Computed values

We ran a mean-field microkinetic model on optB88-vdW//rev-vdW-DF2 (worse than guessing on published processes) on thermal ALD of ZrSi2 on Si-terminated ZrSi2(021) (axes c < a < b) from Zr(N(CH3)2)3Cp, then SiH3Cl (doses: 10 Pa for 2 s then 100 Pa for 10 s, with 5 s purges) (remark: this model missed its lab check; the model has no sink for the precursor's carbon, so any that stays limits growth; no growth of ZrSi2, with solid SiC favoured; that may be false, as this functional puts deposition too far uphill) and found that its net Si growth per cycle (200 °C) is 0.00 atoms/nm², its net Zr growth per cycle (200 °C) is 0.00 atoms/nm², its net Si growth per cycle (300 °C) is 0.00 atoms/nm², its net Zr growth per cycle (300 °C) is 0.00 atoms/nm², its net Si growth per cycle (400 °C) is 0.016 atoms/nm² and its net Zr growth per cycle (400 °C) is 0.0078 atoms/nm².